Calculated properties

crystal  space group  case  functional  result  measured
beta-NaFeO2-type lithium iron(III) oxide  -  -  r2SCAN+U  largest local moment 3.71 Bohr magnetons; magnetisation μ<sub>0M</sub> 0.00 T; energy of the lowest non-ferromagnetic order relative to the ferromagnetic state -252.1 meV per magnetic atom  LiFeO2 (tetragonal, I41/amd): ordered moment = 4.5 μB (for Fe, 77 K)
Mg<sub>3</sub>BeSe<sub>4</sub>  I-42m, No. 121  compare: mixture  DFT (LDA)  V<sub>0</sub> (LDA) 22.79 A^3/atom; energy of formation ΔE<sub>f</sub> (DFT-LDA) -1.103 eV/atom  -
Sr<sub>2</sub>LuTaO<sub>6</sub>  I4/m, No. 87  -  DFT (r2SCAN)  volumetric mass density 7.55 g/cc; formation energy with respect to competing phases 10 meV per atom; cohesive energy 6.76 eV/atom  -
EuGaPO<sub>4</sub>  P2<sub>1</sub>/m, No. 11  -  DFT (r2SCAN)  volumetric mass density 4.56 g/cc; formation energy with respect to competing phases 200 meV per atom; cohesive energy 5.25 eV/atom  -